First-principles data

rev-vdW-DF2 predicts that the band of the torsion of OH bonded to Hf (one mode per cell) at the reacting site after the step O-HfI3* + H2O → O-HfI2(OH)* + HI (earlier: HfI4 binds at O-H and loses I as HI) on α-cristobalite SiO2(101) with a single-silanol density of 4.9 nm⁻² (A_cell = 1.6 nm²) (remark: not checked against measurements; the product may have lower forms; less sure, as it couples to atoms that were held) has an infrared intensity per cell for polarization perpendicular to the surface of 11 km/mol.